Crystal, Space group, Method, Result
SbSiTe3, R-3, "r²SCAN+rVV10, Reuss's bound at 300 K", "BR (300 K, r2SCAN) 19.6 GPa"
CrVW2O8, Cmmm, r²SCAN+U, "maximum local moment m_max 2.47 μB; μ0M 0.63 T; lowest energy among non-FM spin configurations, referenced to FM 6 meV per magnetic atom"
BaCa2(AsO4)2, R-3, r²SCAN+rVV10, E_form -2.5 eV atom⁻¹
Zn4TeSe3, P-43m, HSE, computed bandgap energy 2.1 eV
ScAl7N8, Cm, DD-r²SCANH, computed bandgap energy 6.2 eV
TlCu4Se3, P4/mmm, r²SCAN+rVV10, magnetic moment per atom 0.0 μB per atom
YGa2, P6/mmm, r²SCAN+rVV10, bulk modulus 85 GPa
NiAsO3, P-31m, r²SCAN+U, V/N 13 Å^3/atom